Calculated properties

Zr on Al's site next to a vacancy of Al in wurtzite AlN (P63mc) (charge -1, spin 1/2, about C1 symmetry, nucleus: Al with 4 N at 1.87 to 1.89 Å, 1.87 Å from the atom with the most spin) was studied in DD-PBE0 on HSE06 geometries (remark: the sign means little, as η is near 1), where its quadrupole coupling eQVzz/h of ²⁷Al equals -3.24 MHz.
Within r²SCAN on HSE06 geometries, Ir substituting for Al (Ir(Al)) in corundum (Al₂O₃) (charge -3, spin 1/2, about C1 symmetry, nucleus: Al with 6 O at 1.89 to 2.08 Å, 2.56 Å from the atom with the most spin) (remark: this charge is never the stable one) is found to have a quadrupole coupling eQVzz/h of ²⁷Al of 3.72 MHz and a net spin on the atom (in its Voronoi cell) of 0.036 electrons.